Calculated properties

Formula  System  Theory  Remark  Result
clean (110) surface of tungsten  reaction AlMe2(OiPr) → AlC4H10O* + CH3* (AlMe2(OiPr) = isopropoxodimethylaluminium) at a full inhibitor layer of (dimethylamino)trimethylsilane (bound by SiMe3(NMe2) → SiC5H14N* + ½ H2; 2.0 per nm²), surface cell area 1.48 nm²  r2SCAN+rVV10  not checked against measurements; from a constrained structure, not a true saddle; the top may be a constrained point on the way into the layer  transition-state energy (relative to the separated reactants) 0.30 eV; shift of the transition-state energy by the inhibitor (inhibited less uninhibited surface, each at its best site) 3.28 eV
clean (0001) surface of ruthenium  reaction HfCpCl3 → Hf(C5H5)Cl2* + Cl* (HfCpCl3 = trichloro(cyclopentadienyl)hafnium) at a full inhibitor layer of acetylacetone (enol) (bound by Hacac → C5H7O2* + ½ H2; 2.5 per nm²), less one molecule per cell,, surface cell area 1.57 nm²  rev-vdW-DF2//r2SCAN+rVV10  not checked against measurements; an unconfirmed saddle; the inhibitors move aside, over an unknown barrier  transition-state energy (relative to the separated reactants) -0.79 eV; activation barrier (from the adsorbed state) 0.29 eV; shift of the transition-state energy by the inhibitor (inhibited less uninhibited surface, each at its best site) 1.60 eV
methylated amorphous SiO2 with 2.8 Si-CH3/nm² and 1.4 OH/nm² (model of SiOCH)  reaction O-H* + Mo(C6H6)2 → O-Mo(C6H6)(C6H6·H)*, surface cell area 1.45 nm²  HSE06-D3(BJ)//r2SCAN+rVV10  r2SCAN+rVV10 missed its lab check on barriers; a lower path may exist; a structure isn't fully relaxed; one patch of a glass that a learned potential made; the slab may have a lower form  transition-state energy (relative to the separated reactants) 0.79 eV
amorphous HfO2 film surface with an areal OH density of 6.7/nm²  reaction [C5H9O2]* + HfCp(NMe2)3 → NMe2* + [C5H9O2]Hf(C5H5)(NMe2)2* (HfCp(NMe2)3 = (cyclopentadienyl)tris(dimethylamido)hafnium) at a full inhibitor layer of pivalic acid (bound by tBuCOOH + OH* → C5H9O2* + H2O; 3.3 per nm²), surface cell area 1.19 nm²  r2SCAN+rVV10  not checked against measurements; from a constrained structure, not a true saddle; one patch of a glass that a learned potential made  transition-state energy (relative to the separated reactants) 2.11 eV; activation barrier (from the adsorbed state) 2.78 eV